Simulation summary

compound, space group, functional, result
Sn3Pb3S4TeSe, "Cm, no. 8", PET-OMAD-S (machine-learned potential), vt (polycrystal) 1.910 km/s; Debye temperature from elastic constants 213.3 K
CaAuAl intermetallic, "Pnma, no. 62", r²SCAN, electronic density of states near the Fermi level (within about 0.4 eV) 0.404 states/eV per atom